Computed values

With r²SCAN with HSE06 band edges, we obtain for Tm on Hg's site in HgBeS2 [I-42d] (in the growth that favours it most) (remark: further charges may be stable) a formation energy with Fermi level in mid gap of 1.09 eV. With r²SCAN+rVV10 with HSE06 band edges, we obtain for fluorine replacing oxygen in BiCuO2 [P21/m, No. 11] (2e position (0.12, 0.25, 0.7), grown under conditions most conducive to this defect) a formation energy with Fermi level in mid gap of 0.68 eV.